Compound & Symmetry & Case & Method & Isotropic ¹⁴N hyperfine coupling a [MHz] & Axial ¹⁴N hyperfine coupling b (A∥ = a + 2b) [MHz] & Quadrupole coupling eQVzz/h of ¹⁴N [MHz] & Net spin on the atom (in its Voronoi cell) [electrons] \\
\hline
beta-trisilicon tetranitride & P63/m & defect pair of germanium replacing silicon and a nitrogen vacancy, charge -2, spin 1/2, on the N site with 3 Si at a mean 1.74 Å, about Cs symmetry, nucleus: N with 3 Si at 1.71 to 1.75 Å, 4.63 Å from the atom with the most spin, mean of 2 alike & DD-PBE0 on HSE06 geometries & 2.22 & 0.18 & -2.13 & 0.005 \\